DFT results

YAgMg intermetallic (P-62m) by DFT-r2SCAN → E_f -0.12 eV/atom